{"compound": "a-InGaZnO4 (cooling rate 3 K/ps)", "system": "O atom (bonded to 1 In and 2 Ga at 1.83 to 2.11 Å), pristine, quenched model 8", "method": "r2SCAN meta-GGA", "remark": "such values missed their lab check; a learned potential made the glass; the sign means little, as η is near 1", "¹⁷O quadrupole coupling C_Q (eQV_zz/h) [MHz]": -3.97, "quadrupole asymmetry parameter η": 0.92}